Calculated properties

cubic InP(111)B with a hexagonal Na3P(0001) overlayer was studied in r2SCAN+rVV10 with HSE06 band edges, where its valence band step from InP to Na3P equals 0.579 eV and its conduction band step from InP to Na3P equals 0.354 eV. Within r2SCAN+rVV10, cubic LiF(100) on top of orthorhombic BeAl2O4(100) is found to have a work per unit area to separate the interface into two free surfaces of 1.40 J/m2, a closest atomic contact across the interface of 1.77 Å and an interfacial dipole of -1.30 eV. the TiAl(101)/Al-terminated 211 MAX-type Ti2AlN(0001) interface was studied in r2SCAN+rVV10, where its reversible work per unit area to separate the interface into two free surfaces equals 3.01 J/m2, its Wad (capped at 2γ_metal) equals 3.01 J/m2, its contact angle equals 62.1 deg and its separation between the metal and substrate slabs equals 2.31 Å. TiO2(110) (P42/mnm) with a tetragonal MgF2(110) overlayer, lattice match 4 was studied in r2SCAN+rVV10 with HSE06 band edges, where its valence band step from TiO2 to MgF2 equals -2.81 eV and its conduction band step from TiO2 to MgF2 equals 3.45 eV. Fm-3m CaF2(111) on I4/mmm Bi2O2Se(112), fit 2 was studied in r2SCAN+rVV10 with HSE06 band edges, where its valence band step from Bi2O2Se to CaF2 equals -4.63 eV and its conduction band step from Bi2O2Se to CaF2 equals 3.91 eV. Within r2SCAN+rVV10, hexagonal ThNi2(10-11) on top of hexagonal AlN(10-10) is found to have a closest atomic contact across the interface of 2.35 Å and an interfacial dipole of -0.653 eV. Within r2SCAN+rVV10, bilayer PtTe2 is found to have a layer-breathing force constant per unit area (Kz) of 91.4 GPa/nm, a shear stiffness of 64.1 GPa/nm and a van der Waals gap (nucleus to nucleus) of 2.61 Å. Within r2SCAN+rVV10, cubic Mo(110) on top of hexagonal TiB2(10-12) is found to have a work per unit area to separate the interface into two free surfaces of 4.49 J/m2, a closest atomic contact across the interface of 2.14 Å and a ΔΦ (Mo relative to TiB2) of -0.440 eV. cubic LiF(100) on top of rhombohedral KPrS2(10-14) was studied in r2SCAN+rVV10, where its work per unit area to separate the interface into two free surfaces equals 0.417 J/m2, its closest atomic contact across the interface equals 2.52 Å and its interfacial dipole equals -0.624 eV. cubic NiSi2(111) on top of cubic ZnS(111)A, lattice match 2 was studied in r2SCAN+rVV10, where its closest atomic contact across the interface equals 2.11 Å and its interfacial dipole equals -0.601 eV. SnTi6O (space group P63/m) was studied in r2SCAN, where its incompressibility equals 129 GPa. cubic KI(100) on top of hexagonal CdS(11-20) was studied in r2SCAN+rVV10, where its work per unit area to separate the interface into two free surfaces equals 0.451 J/m2, its closest atomic contact across the interface equals 3.01 Å and its interfacial dipole equals -1.69 eV. hexagonal Dy(10-10) on top of cubic LiF(100) was studied in r2SCAN+rVV10 (remark: this method failed a lab check: work of separation), where its work per unit area to separate the interface into two free surfaces equals 0.494 J/m2. Within r2SCAN+rVV10, tetragonal LaOBr(001) on top of tetragonal Ba2SnO4(001) is found to have a work per unit area to separate the interface into two free surfaces of 0.307 J/m2, a closest atomic contact across the interface of 3.40 Å and an interfacial dipole of 0.0776 eV. Within r2SCAN+rVV10 with HSE06 band edges, F-43m ScNiBi(100) on P63/m Ba4Ta2O9(10-12) is found to have a valence band step from Ba4Ta2O9 to ScNiBi of 3.62 eV and a conduction band step from Ba4Ta2O9 to ScNiBi of -1.78 eV. Within r2SCAN+rVV10, cubic Cs(110) on top of hexagonal GaN(11-20) is found to have a closest atomic contact across the interface of 2.91 Å and an interfacial dipole of -1.74 eV. a vertical MoO3/PdSe2 heterostructure of monolayers was studied in r2SCAN+rVV10 with HSE06 band edges (remark: unreliable, as it has next to no gap), where its conduction band step from PdSe2 to MoO3 equals -1.48 eV. Within r2SCAN+rVV10 with HSE06 band edges, a hexagonal La(0001)/orthorhombic AlGaN2(010) [wurtzite (10-10)] Schottky contact (remark: this method failed a lab check: a barrier's change between two metals on one substrate) is found to have a Schottky barrier Φn of 1.75 eV and a Schottky barrier Φp of 2.64 eV. Within r2SCAN+rVV10 with HSE06 band edges, orthorhombic Ba2PdF6(100) with a cubic NaCl(100) overlayer is found to have a valence band step from Ba2PdF6 to NaCl of -0.654 eV and a conduction band step from Ba2PdF6 to NaCl of 2.01 eV. hexagonal TaB2(10-12) on top of cubic BAs(100) was studied in r2SCAN+rVV10 (remark: this method failed a lab check: work of separation), where its work per unit area to separate the interface into two free surfaces equals 2.50 J/m2. Within HSE06 with r2SCAN's spin-orbit shift, a vertical TeO2/PtO2 heterostructure of monolayers is found to have a calculated bandgap of PtO2 of 3.43 eV and a calculated bandgap of TeO2 of 3.67 eV. Within r2SCAN+rVV10, cubic KI(110) on top of rhombohedral IrF3(10-14), lattice match 2 is found to have a closest atomic contact across the interface of 2.43 Å and an interfacial dipole of -2.53 eV. Im-3m Mo(110) on Pm-3m K3AuO(110) was studied in r2SCAN+rVV10 with HSE06 band edges (remark: this method failed a lab check: a barrier's change between two metals on one substrate), where its Schottky barrier Φn equals 0.883 eV and its Schottky barrier Φp equals 0.524 eV. Within r2SCAN, MnLa3N5 (space group I4/mcm) is found to have a largest atomic magnetic moment of 0.83 μ_B, a net magnetization of 0.09 T, an absolute spin polarisation at the Fermi level of 100 % and an E(lowest non-FM order) − E(FM) of 25 meV per magnetic atom.